{"compound": "Sn2HfSSe5", "space_group": "Cm, #8", "system": "sheet, layer count 2", "method": "rev-vdW-DF2", "remark": "doubtful", "electron affinity (EA) [eV]": 5.84}
{"compound": "ZnAlInO4", "space_group": "R3m, #160", "method": "HSE06@PBE", "theoretical electronic band gap [eV]": 3.72}
{"compound": "L12 Au3Pt", "space_group": "Pm-3m, #221", "method": "EAM (force field)", "isotropic shear modulus μ (Hill approximation) [GPa]": 9.81, "Young's modulus E in the Hill approximation [GPa]": 28.76, "enthalpy of mixing ΔH_mix with respect to pure Fm-3m platinum and Fm-3m gold [meV atom⁻¹]": 24.44, "VRH Poisson's ratio": 0.466, "longitudinal sound speed in the polycrystalline material [km s⁻¹]": 2.857, "aggregate shear-wave velocity V_S [km s⁻¹]": 0.720}
{"compound": "GeSiS2Se2", "space_group": "C2, #5", "method": "GLLB-SC", "theoretical widest gap in the density of states around E_F [eV]": 2.788, "theoretical occupied-unoccupied gap [eV]": 2.788}
{"compound": "Al3Ga2As4Sb(11-20) surface", "space_group": "R3m, #160", "system": "thickness t = 4.1 Å", "method": "DFT (PBEsol)", "ionization potential [eV]": 5.37}
{"compound": "GaZnHf", "space_group": "P-62m, #189", "method": "PET-OMat-S (machine-learned potential)", "bulk modulus [GPa]": 106}
{"compound": "ReSTe", "space_group": "F-43m", "system": "(001) surface, 10.0 Å film", "method": "DFT (PBEsol)", "average nearest-neighbor distance [Å]": 2.454, "z_max − z_min of the slab's atomic positions [Å]": 8.113, "shortest interatomic distance [Å]": 2.276}
{"compound": "NbSi4C5", "space_group": "Cm, #8", "system": "B incorporated on the C sublattice (next to 4 Si), 1-in-25 replacement", "method": "DFT (r2SCAN)", "N(E) within ~0.4 eV of E_F [states/eV per atom]": 0.187}
{"compound": "alpha-Sn", "lab value": "a = 6.47 Å (alpha, 286 K), density 5.75 g/cm³ (grey tin, 293 K)", "method": "DFT (PBEsol)", "unit-cell edge length a [Å]": 6.538, "density [g/cm3]": 5.643, "average nearest-neighbor distance [Å]": 2.831, "average distance from Sn to its 4 nearest neighbors [Å]": 2.831}
{"compound": "Cd2Zn3Se4Te", "space_group": "Imm2", "method": "Stillinger-Weber (force field)", "bulk modulus [GPa]": 61}
{"compound": "TiN", "method": "vdW-DF-C09", "N(E) within ~0.2 eV of E_F [states/eV per atom]": 0.398, "mean Fermi velocity ⟨v_F⟩ [10⁵ m/s]": 7.420}
{"compound": "Al2Na2SiGe", "space_group": "P4mm, #99", "method": "BLYP", "N(E) within ~0.4 eV of E_F [states/eV per atom]": 0.139}
{"compound": "ScInSi2O7", "space_group": "C2", "system": "Ga substituting for Si, 1 in 6", "method": "DFT (PBEsol)", "theoretical widest gap in the density of states around E_F [eV]": 3.290, "theoretical occupied-unoccupied gap [eV]": 0.247}
{"compound": "Bi6Te6SeS2", "system": "sheet", "method": "DFT (PBEsol)", "electron affinity (EA) [eV]": 4.57}
{"compound": "Bi2Te3", "system": "sheet", "method": "DFT (PBEsol)", "theoretical widest gap in the density of states around E_F [eV]": 0.950, "theoretical occupied-unoccupied gap [eV]": 0.950}
{"compound": "β-Ge3N4", "system": "neutral N vacancy (site 2 of 2), 28 atoms per supercell", "method": "DFT (PBEsol)", "remark": "doubtful: the moment doesn't fit the electron count, so bands are partly filled on this k-mesh", "total spin moment per cell [μ_B]": 0.507, "largest local magnetic moment (spin contribution) [μ_B]": 0.024}
{"compound": "AlGa5Sb5P", "space_group": "Cm, #8", "method": "PBE+D3(BJ)", "remark": "doubtful: it includes the strain energy of another functional's geometry", "formation energy [eV per atom]": -0.13}
{"compound": "zinc-blende CdSe", "space_group": "F-43m, #216", "lab value": "CdSe (P63mc): bulk modulus 53.2 GPa (ultrasonics)", "method": "DFT (r2SCAN)", "bulk modulus [GPa]": 51}
{"compound": "A-La2O3(11-20) surface", "system": "thickness t = 7.8 Å", "lab value": "La2O3 (P-3m1): electron affinity 1.9 eV", "method": "DFT (PBE)", "electron affinity (EA) [eV]": 1.25}
{"compound": "Pt3Pd3SiGe2", "space_group": "Pm, #6", "method": "DFT (PBE)", "N(E) within ~0.4 eV of E_F [states/eV per atom]": 0.210}
{"compound": "WTaSe3Te", "space_group": "P3m1, #156", "method": "rVV10", "unit-cell edge length a [Å]": 3.486, "unit-cell edge length c [Å]": 13.32}
{"compound": "B1 LiH", "system": "Mn incorporated on the Li sublattice, 1-in-27 replacement", "method": "PBEsol0", "remark": "doubtful", "theoretical widest gap in the density of states around E_F [eV]": 2.982}
{"compound": "Sb2POCl", "space_group": "P4/nmm, #129", "method": "SevenNet-0 (machine-learned potential)", "mean atomic volume [A^3/atom]": 22.2}
{"compound": "TiMg2GeO6", "space_group": "R3, #146", "system": "neutral antisite Mg on the Ge sublattice, 40 atoms per supercell", "method": "DFT (PBE)", "theoretical widest gap in the density of states around E_F [eV]": 3.155, "theoretical occupied-unoccupied gap [eV]": 0.024}
{"compound": "Sb4S3Se3", "space_group": "Pm, #6", "system": "neutral S vacancy (site 2 of 6), 40-atom cell, chemical potentials of the pure elements", "method": "r2SCAN+D3(BJ)", "E_form [eV]": 1.73}
{"compound": "HfZrO4", "space_group": "P-4m2", "system": "neutral Zr vacancy, 24-atom cell", "method": "DFT (r2SCAN)", "total spin moment per cell [μ_B]": 4, "largest local magnetic moment (spin contribution) [μ_B]": 0.645}
{"compound": "Nb(111) surface", "system": "thickness t = 12.3 Å", "lab value": "Nb (Im-3m): mean surface energy 2.21 J/m² (at melting point, in vacuum, zero creep)", "method": "DFT (r2SCAN)", "remark": "doubtful: it includes the strain energy of another functional's geometry", "surface energy σ [J/m2]": 2.50}
{"compound": "RuZrSi2(010) surface", "space_group": "Pmc21, #26", "system": "thickness t = 7.1 Å", "method": "PET-OMat-S (machine-learned potential)", "remark": "doubtful: the cell isn't fully relaxed", "surface energy σ [J/m2]": 2.07}
{"compound": "MoSi3C4", "space_group": "P3m1", "system": "(11-20) surface, 6.2 Å film", "method": "DFT (r2SCAN)", "remark": "doubtful: it includes the strain energy of another functional's geometry", "surface energy σ [J/m2]": 2.40}
{"compound": "PtPdSi", "space_group": "I-4m2", "method": "PET-OMAD-S (machine-learned potential)", "remark": "doubtful", "lowest zone-center optical phonon frequency (negative if imaginary) [cm-1]": 183.2}
{"compound": "Au3Sc", "space_group": "P63/mmc, #194", "system": "neutral Au vacancy, 24 atoms per supercell", "method": "DFT (PBE)", "N(E) within ~0.4 eV of E_F [states/eV per atom]": 0.537}
{"compound": "ScMg3", "space_group": "Pm-3m, #221", "system": "Li incorporated on the Mg sublattice, 1-in-24 replacement", "method": "DFT (PBE)", "N(E) within ~0.4 eV of E_F [states/eV per atom]": 0.851}